{"formula": "SiO2/Si(001) (model 2)", "case": "Si atom (bonded to 5 O at 1.65 to 1.84 Å; 1.8 Å from the defect's centre; 2.3 Å into the amorphous SiO2 from the interface) at an O dangling bond (backed by one Si) (charge -1; 2.6 Å into the amorphous SiO2 from the interface) in a stack", "xc": "hybrid DFT (HSE06)", "remark": "one small model of the interface", "intrinsic-atomic-orbital (IAO) charge of Si (ground state) [e]": 1.77}